HSE06+D3(BJ)//r2SCAN+rVV10 gives a 6-atom cobalt cluster supported on monolayer PtSe2 in the 1T phase (lowest-lying isomer found, unreacted with the support) (remark: the same calculation in r2SCAN+rVV10 missed its lab check; a larger cell may hold a lower, longer shape; rests on an intact structure that is metastable against reacting with the surface; the program warned about an electronic state; the flat form isn't level) a binding energy per atom against isolated adatoms (positive if bound) of 0.60 eV, a binding energy per atom against free atoms (positive if bound) of 2.27 eV and an energy to split into adsorbed clusters of 4 and 2 atoms of 1.76 eV.
rev-vdW-DF2 gives a 5-atom Ti cluster on α-cristobalite SiO2(101) with 4.9 single silanols per nm² (lowest form found, unreacted with the surface) (remark: the same calculation in r2SCAN+rVV10 missed its lab check; may include a change of the surface itself; rests on an intact structure that is metastable against reacting with the surface; the program warned about an electronic state; a cluster reacted with the surface in this method; the flat form isn't level) a binding energy per atom against isolated adatoms (positive if bound) of 2.13 eV, an energy to detach one atom as an isolated adatom of 3.02 eV, an energy per atom relative to the bulk metal of 2.03 eV, a binding energy per atom against free atoms (positive if bound) of 3.36 eV and an energy to split into adsorbed clusters of 3 and 2 atoms of 2.56 eV.
HSE06+D3(BJ)//r2SCAN+rVV10 predicts that Ir_6 supported on CH3-passivated Si(111), every top-layer Si atom capped by a single CH3 (lowest-lying isomer found, unreacted with the support) (remark: the same calculation in r2SCAN+rVV10 missed its lab check; may include a change of the surface itself; an atom lies within the surface; includes the cost of raising sunken adatoms to the surface; a larger cell may hold a lower, longer shape; rests on an intact structure that is metastable against reacting with the surface) has a binding energy per atom against isolated adatoms (positive if bound) of 0.19 eV.
rev-vdW-DF2 gives a 5-atom Co cluster on monolayer WSe2 (lowest form found, unreacted with the surface) (remark: the same calculation in r2SCAN+rVV10 missed its lab check; rests on an intact structure that is metastable against reacting with the surface) a binding energy per atom against isolated adatoms (positive if bound) of 0.84 eV, an energy to detach one atom as an isolated adatom of 1.18 eV, an energy per atom relative to the bulk metal of 2.25 eV, a binding energy per atom against free atoms (positive if bound) of 2.92 eV and an energy to split into adsorbed clusters of 3 and 2 atoms of 1.60 eV.
r2SCAN+rVV10 gives Ta2 cluster on Cu(100) (lowest-lying isomer found, unreacted with the support) (remark: this method missed its lab check) a binding energy per atom against isolated adatoms (positive if bound) of 1.08 eV, an energy to detach one atom as an isolated adatom of 2.16 eV, an energy per atom relative to the bulk metal of 2.63 eV and a binding energy per atom against free atoms (positive if bound) of 5.68 eV.
PBEsol predicts that a 2-atom Ir cluster on bare C54-TiSi2(001) (lowest-energy configuration found, surface reaction allowed) (remark: the same calculation in r2SCAN+rVV10 missed its lab check; may include a change of the surface itself; it reacts with the surface, and a lower structure may well be missing; the thin slab distorts; the surface is metastable, as it has a lower form) has a binding energy per atom against isolated adatoms (positive if bound) of -0.12 eV, an energy per atom relative to the bulk metal of -0.78 eV and a binding energy per atom against free atoms (positive if bound) of 9.15 eV.
PBEsol gives a 4-atom Pd cluster on Ta(110) (lowest form found, unreacted with the surface) (remark: the same calculation in r2SCAN+rVV10 missed its lab check) a binding energy per atom against isolated adatoms (positive if bound) of 0.07 eV, an energy to detach one atom as an isolated adatom of 0.13 eV, an energy per atom relative to the bulk metal of -1.00 eV, a binding energy per atom against free atoms (positive if bound) of 5.44 eV and an energy to split into adsorbed clusters of 2 and 2 atoms of 0.20 eV.
HSE06+D3(BJ)//r2SCAN+rVV10 predicts that Rh2 cluster adsorbed on monolayer MoSe2 (lowest-lying isomer found, unreacted with the support) (remark: the same calculation in r2SCAN+rVV10 missed its lab check; rests on an intact structure that is metastable against reacting with the surface) has a binding energy per atom against isolated adatoms (positive if bound) of 0.20 eV, an energy to detach one atom as an isolated adatom of 0.40 eV and a binding energy per atom against free atoms (positive if bound) of 2.70 eV.
rev-vdW-DF2 gives a 6-atom Ti cluster on a free monolayer of MoS2, with one top S in 16 missing (lowest form found, unreacted with the surface) (remark: the same calculation in r2SCAN+rVV10 missed its lab check; each separated part has a vacancy of its own; rests on an intact structure that is metastable against reacting with the surface; the flat form isn't level) a binding energy per atom against isolated adatoms (positive if bound) of -1.19 eV, an energy to detach one atom as an isolated adatom of -1.18 eV, an energy to split into adsorbed clusters of 4 and 2 atoms of -0.22 eV and an energy to split into adsorbed clusters of 3 and 3 atoms of 0.77 eV.
r2SCAN+rVV10 predicts that an adsorbed iridium cluster of 5 atoms on clean MgO(100) (lowest-lying isomer found, unreacted with the support) (remark: this method missed its lab check; a larger cell may hold a lower, longer shape) has a binding energy per atom against isolated adatoms (positive if bound) of 2.50 eV, an energy to detach one atom as an isolated adatom of 3.47 eV, an energy per atom relative to the bulk metal of 3.00 eV, a binding energy per atom against free atoms (positive if bound) of 4.58 eV and an energy to split into adsorbed clusters of 3 and 2 atoms of 4.11 eV.
r2SCAN+rVV10 predicts that a 3-atom Mo cluster on chlorinated monoclinic HfO2(-111), with 2.3 terminal Cl and 6.9 bridging Cl per nm² (lowest-energy configuration found, surface reaction allowed) (remark: this method missed its lab check; it reacts with the surface, and a lower structure may well be missing) has a binding energy per atom against isolated adatoms (positive if bound) of 1.26 eV, an energy per atom relative to the bulk metal of 3.16 eV and a binding energy per atom against free atoms (positive if bound) of 2.83 eV.
PBEsol predicts that an adsorbed molybdenum cluster of 3 atoms on clean ZrN(100) (lowest-lying isomer found, unreacted with the support) (remark: the same calculation in r2SCAN+rVV10 missed its lab check) has a binding energy per atom against isolated adatoms (positive if bound) of 1.19 eV, an energy to detach one atom as an isolated adatom of 1.61 eV, an energy per atom relative to the bulk metal of 2.31 eV and a binding energy per atom against free atoms (positive if bound) of 4.81 eV.
r2SCAN+rVV10 gives Ni5 cluster on Co(0001) (lowest-lying isomer found, unreacted with the support) (remark: this method missed its lab check) a binding energy per atom against isolated adatoms (positive if bound) of 0.53 eV, an energy to detach one atom as an isolated adatom of 0.85 eV, an energy per atom relative to the bulk metal of 0.53 eV, a binding energy per atom against free atoms (positive if bound) of 4.31 eV and an energy to split into adsorbed clusters of 3 and 2 atoms of 1.04 eV.
r2SCAN+rVV10 predicts that a cluster of 5 Ir atoms on TiN(111) where the next N layer is replaced in full by O (lowest-lying isomer found, unreacted with the support) (remark: this method missed its lab check; rests on an intact structure that is metastable against reacting with the surface; an idealized termination) has a binding energy per atom against isolated adatoms (positive if bound) of 2.73 eV, an energy to detach one atom as an isolated adatom of 3.66 eV, an energy per atom relative to the bulk metal of 3.21 eV, a binding energy per atom against free atoms (positive if bound) of 4.37 eV and an energy to split into adsorbed clusters of 3 and 2 atoms of 4.26 eV.
RPBE gives a 2-atom Ni cluster on Ru(0001), with a full layer of H in fcc hollows (lowest-energy configuration found, surface reaction allowed) (remark: the same calculation in r2SCAN+rVV10 missed its lab check; it reacts with the surface, and a lower structure may well be missing) a binding energy per atom against isolated adatoms (positive if bound) of 0.60 eV, an energy per atom relative to the bulk metal of 0.71 eV and a binding energy per atom against free atoms (positive if bound) of 3.43 eV.
RPBE gives Ni4 cluster on Mo(110) (lowest-lying isomer found, unreacted with the support) (remark: the same calculation in r2SCAN+rVV10 missed its lab check) a binding energy per atom against isolated adatoms (positive if bound) of 0.18 eV, an energy to detach one atom as an isolated adatom of 0.26 eV, an energy per atom relative to the bulk metal of -0.14 eV, a binding energy per atom against free atoms (positive if bound) of 4.28 eV and an energy to split into adsorbed clusters of 2 and 2 atoms of 0.33 eV.